First-principles data

r2SCAN+rVV10 predicts that a Cr-for-Pd substitution (CrPd) in TaPd₂ [Immm] (sublattice concentration 1/18) has a density of states within about 0.4 eV of the Fermi level of 0.579 states/eV per atom, a spin polarisation near the Fermi level of -1.02 %, a net spin moment of the cell of 4.101 μB and a largest spin moment on one atom of 3.532 μB.
DFT-HSE06 gives a Hf-for-Ba substitution (HfBa) in ordered Ba₀.₅Ca₀.₅Au [P4/mmm] (sublattice concentration 1/8) a density of states within about 0.4 eV of the Fermi level of 0.532 states/eV per atom.
mBEEF gives a neutral Mo vacancy (site 1 of 4) in WMo7 [P4/mmm] (32-atom cell) (remark: doubtful) a density of states within about 0.4 eV of the Fermi level of 0.584 states/eV per atom.
HSEsol predicts that Pd₈SbP₂ [C2/m] has a density of states within about 0.4 eV of the Fermi level of 0.291 states/eV per atom.
r2SCAN-L predicts that a neutral Ta vacancy (VTa) in TaNb₂N₃ [Imm2] (24 atoms/cell) has a density of states within about 0.4 eV of the Fermi level of 0.277 states/eV per atom.
r2SCAN+rVV10 predicts that a Cu-for-Pt substitution (CuPt) in Y₂PtSi₃ [P6/mmm] (sublattice concentration 1/4) has a density of states within about 0.4 eV of the Fermi level of 0.314 states/eV per atom.
r2SCAN+rVV10 predicts that neutral Co on the Mn site (CoMn) in MnCo₄In [F-43m] (24 atoms/cell) has a density of states within about 0.4 eV of the Fermi level of 0.880 states/eV per atom, a spin polarisation near the Fermi level of -62.26 %, a net spin moment of the cell of 41.52 μB and a largest spin moment on one atom of 3.823 μB.
DFT (LDA) gives a Sn-for-Al substitution (SnAl) in MgAlB₄ [P6/mmm] (sublattice concentration 1/4) a density of states within about 0.4 eV of the Fermi level of 0.104 states/eV per atom.
DFT-HSE06 gives an Au-for-Ag substitution (AuAg) in Ni₂AgIn₃ [Cmmm] (sublattice concentration 1/6) a density of states within about 0.4 eV of the Fermi level of 0.329 states/eV per atom.
DFT-r2SCAN gives Sb substituting for Bi in PtAgBi2 [P-3m1] (1 in 18) a density of states within about 0.4 eV of the Fermi level of 0.355 states/eV per atom.
DFT-PBEsol gives ordered GaAs₀.₁₂₅P₀.₃₇₅Sb₀.₅ [C2/m] a density of states within about 0.4 eV of the Fermi level of 0.403 states/eV per atom and an energy of mixing from Ga2PSb and Ga2AsSb in the C2/m structure of 3.348 meV/atom.
DFT-r2SCAN predicts that Sc4Ru3In [P4/mmm] has a density of states within about 0.4 eV of the Fermi level of 0.498 states/eV per atom.
rev-vdW-DF2 gives neutral Sc on the Pt site (ScPt) (11-fold site) in ScPt₅P [P4/mmm] (28 atoms/cell) a density of states within about 0.4 eV of the Fermi level of 0.318 states/eV per atom.
DFT-PBEsol predicts that NbPd₁₄Ag [P4/mmm] has a density of states within about 0.4 eV of the Fermi level of 1.112 states/eV per atom.
DFT-HSE06 gives a Fe-for-Sc substitution (FeSc) in CrB-type ScSi (sublattice concentration 1/14) a density of states within about 0.4 eV of the Fermi level of 0.378 states/eV per atom, a spin polarisation near the Fermi level of -2.79 %, a net spin moment of the cell of 3.252 μB and a largest spin moment on one atom of 3.358 μB.
vdW-DF2 gives Fe₃Co₂Ga₃ [R3m] a density of states within about 0.4 eV of the Fermi level of 0.828 states/eV per atom and a largest spin moment on one atom of 2.451 μB.
DFT-HSE06 gives a neutral Sr vacancy (VSr) (7-fold site) in Sr₃AuSn₃ [P-1] (28 atoms/cell) a density of states within about 0.4 eV of the Fermi level of 0.321 states/eV per atom.
DFT-r2SCAN predicts that neutral In on the Ag site (InAg) (11-fold site) in Ni₄Ag₃In₃ [P-3m1] (30 atoms/cell) has a density of states within about 0.4 eV of the Fermi level of 0.552 states/eV per atom.
BEEF-vdW gives a neutral Co vacancy in orthorhombic La2CoO4 [Cmce] (28-atom cell) a density of states within about 0.4 eV of the Fermi level of 0.292 states/eV per atom, a spin polarisation near the Fermi level of -71.35 %, a net spin moment of the cell of 7 μB and a largest spin moment on one atom of 2.455 μB.
DFT (LDA) gives a neutral Sn vacancy (VSn) (12-fold site) in ScCu₅Sn₂ [P4/mmm] (32 atoms/cell) a density of states within about 0.4 eV of the Fermi level of 0.372 states/eV per atom.
HSE03 gives Sr₃Pt₄Ge₂ [C2/m] a density of states within about 0.4 eV of the Fermi level of 0.367 states/eV per atom.
SCAN+rVV10 predicts that an Ag-for-Au substitution (AgAu) in AuNiSb [F-43m] (sublattice concentration 1/8) has a density of states within about 0.4 eV of the Fermi level of 0.518 states/eV per atom.
DFT-PBEsol gives a neutral Pd-on-Zn antisite in TiPdZnAl [F-43m] (32-atom cell) a density of states within about 0.4 eV of the Fermi level of 0.550 states/eV per atom.
SG4 predicts that Ta substituting for Nb (site 2 of 2) in Nb3SnS6 [P6322] (1 in 12) has a density of states within about 0.4 eV of the Fermi level of 0.334 states/eV per atom.